Computed values

Sr on Al's site in wurtzite AlN (space group P63mc) (in its lowest form at each charge) was studied in DFT-r2SCAN (remark: not checked against measurements), where its lowest principal value of the elastic dipole (positive if it expands the crystal) (charge 0) equals 18.3 eV, its middle principal value of the elastic dipole (positive if it expands the crystal) (charge 0) equals 21.5 eV and its highest principal value of the elastic dipole (positive if it expands the crystal) (charge 0) equals 24.4 eV.
Within RPBE//r²SCAN+rVV10, the reaction Al* + 3 F* + 3 SiH4(g) → Al vacancy + AlH3(g) + 3 SiH3F(g) at a top Al atom (originally bonded to 5 F) on amorphous AlF3 (simulation cell with a 1.39 nm² cross-section parallel to the surface) (remark: r2SCAN+rVV10 missed its lab check on which materials etch; one site of one small amorphous model) is found to have an overall reaction energy per atom removed of 4.31 eV.
An O atom (in ClH3MoO3; bonded to H and Mo; accepting an H bond from O; one of 2 alike) of the adsorbed product of the step O-MoCl2(OH)2* + H2O → O-MoCl(OH)3* + HCl (earlier: MoCl5 binds at O-H and loses Cl as HCl, then H2O replaces the grafted group's Cl with OH, releasing HCl (twice)) on α-cristobalite SiO2 (101) with silanol number αOH = 4.9 nm⁻² (single silanols) (surface concentration Γ = 0.61 nm⁻²) was studied in PBEsol ΔSCF on r²SCAN+rVV10 geometries (remark: its lab check passed, but had no case like this; the product may have lower forms), where its core-level O 1s binding energy (from the vacuum level of the adsorbate-free surface, calibrated to one measured line) equals 537.37 eV and its core-level O 1s binding-energy shift (relative to the substrate's own line) equals -0.57 eV.
Within harmonic transition-state theory on r²SCAN+rVV10//rev-vdW-DF2, the loss of one O atom from adsorbed CH3C(CH)O to the Mo(110) surface, leaving CH3CCH* and O* (remark: the same calculation in rev-vdW-DF2 missed its lab check on barriers) is found to have a log10 of the forward rate constant in s⁻¹ (200 °C) of 12.1, a log10 of the forward rate constant in s⁻¹ (300 °C) of 12.3, a log10 of the forward rate constant in s⁻¹ (400 °C) of 12.4 and a log10 of the backward rate constant in s⁻¹ (300 °C, per site at unit coverages) of -9.2.
Within DFT-r2SCAN, polar orthorhombic (Pca21) Hf0.5Zr0.5O2 ((111) film at -2% biaxial strain, one quasi-random Hf16Zr16O64 cell, single domain, axis 1 the long one and 3 along the polarization as counted from fluorite) (remark: not checked against measurements) is found to have an elastic constant C11 of 428 GPa, an elastic constant C22 of 420 GPa, an elastic constant C33 of 402 GPa, an elastic constant C23 of 141 GPa, an elastic constant C13 of 133 GPa and an elastic constant C12 of 175 GPa.
Within ωB97M-V//ωB97X-D3(BJ), the gas-phase dissociation CpH → Cp + H (parent molecule: cyclopentadiene) (remark: not checked against measurements) is found to have a bond dissociation energy at 0 K of 3.44 eV.
Within DFT-r2SCAN, the Al_Ta defect in tetragonal Ta4N5 (space group I4/m) (rich limits from the elemental reference phases or the onset of spontaneous vacancy formation, neglecting secondary compound phases) (remark: not checked against measurements) is found to have a solution energy (Ta-rich, Al from bulk Al) of 0.25 eV and a solution energy (N-rich, Al from bulk Al) of -1.70 eV.
decomposition of adsorbed Si(CH3)3(OH) to adsorbed Si(CH3)3 and adsorbed OH on the Ru(0001) surface was studied in RPBE//rev-vdW-DF2 (remark: not checked against measurements), where its reaction energy (each species adsorbed separately) equals 0.64 eV.
Within rev-vdW-DF2, CH3C(N)NC on the (111) surface of iridium is found to have a net Bader charge on the adsorbate of -0.79 e, a work function change on adsorption (one adsorbate per 1.03 nm²) of -0.56 eV and a highest harmonic wavenumber of the adsorbate of 3069 cm-1.
Within LAK ΔSCF on r²SCAN geometries, a Zn atom (neighbours O at 1.96 and 1.96 Å; H at 1.62 and 1.72 Å; nearest metal Zn at 2.75 Å; 1.62 Å from the defect) at an O vacancy holding two H (charge 0; as two H on metals; the missing O was bonded to 4 Zn; nearest metals Zn at 1.7 Å, Zn at 1.8 Å, Zn at 2.8 Å, Zn at 2.9 Å and Zn at 3.7 Å) in amorphous Ga-Zn-O with Ga:Zn = 1:5 (remark: not checked against measurements; a learned potential made the glass) is found to have a core-level Zn 2p binding-energy shift (relative to its element's mean in the defect-free film) of 0.56 eV.
The reaction 1/2 Cl2(g) → Cl(surface) on Cl/c-TaN(100) (cubic phase) with 2.6 Cl atoms nm⁻² adsorbed on the originally clean surface (simulation cell with a 0.77 nm² cross-section parallel to the surface) was studied in r²SCAN+rVV10 (remark: not checked against measurements; the starting surface has a lower form), where its mean reaction energy (from zero up to this coverage) equals -3.08 eV and its mean reaction energy (from 1.3 per nm² up to this coverage) equals -3.01 eV.
A C atom (bonded to O and 2 C; one of 2 alike) of intact adsorbed acetylacetone (enol) on clean Cu(111) (surface concentration Γ = 1.14 nm⁻²) was studied in PBEsol ΔSCF on r²SCAN+rVV10 geometries (remark: its lab check passed, but had no case like this), where its core-level C 1s binding energy (from the Fermi level, calibrated to one measured line) equals 285.84 eV.
Within PBE0-D3(BJ)//ωB97X-D3(BJ), the gas-phase dissociative electron attachment e⁻ + HtBu-amd → (CH3)2CNC(CH3)NHC(CH3)3 + CH3⁻ (parent molecule: N,N'-di-tert-butylacetamidine) (remark: not checked against measurements) is found to have a thermochemical threshold energy at 0 K of 3.00 eV.
Within DFT-PBEsol, a 2-atom W cluster on β-Si3N4(0001) with 6.0 Si-H and 6.0 NH per nm² (most stable isomer identified, with any surface reaction) (remark: the same calculation in r2SCAN+rVV10 missed its lab check; it reacts with the surface, and a lower structure may well be missing) is found to have a binding energy per atom against isolated adatoms (positive if bound) of 1.19 eV, an energy per atom relative to the bulk metal of 4.05 eV and a binding energy per atom against free atoms (positive if bound) of 5.10 eV.
Within ωB97M-V/SMD//B3LYP-D4 with 12 explicit outer waters, [Fe(H2O)6]²⁺ + C6H4O2²⁻ = [Fe(C6H4O2)(H2O)4] + 2 H2O (aqueous) (ligand, in any protonation state: catecholate) (remark: this method missed its lab check; the method's mean absolute error on like measurements is 1.8 log units) is found to have a log10 of the binding constant at 25 °C of 14.9 and a standard Gibbs energy of reaction at 25 °C of -85.2 kJ/mol.
Within r²SCAN+rVV10 on rescaled r²SCAN geometries, the I–vacancy complex in cubic Rh (space group Fm-3m) (I coordinated by 12 Rh) (remark: not checked against measurements; the small cell strains the interstitial, raising its energy) is found to have a binding energy of interstitial I to the vacancy (positive if they attract, without zero-point energy) of 8.20 eV and a binding energy of interstitial I to the vacancy (positive if they attract, with zero-point energy from r2SCAN) of 8.22 eV.